Calculated properties

Calculations on V_O near the SiO2/relaxed Si0.25Ge0.75(001) interface (0.3 Å deep in the a-SiO2 layer measured from interface 1, bonded to 2 Si) with HISS (remark: one site in one model; shallow levels aren't counted) yield a stable charge state across the Si0.25Ge0.75 band gap of 0.00 e.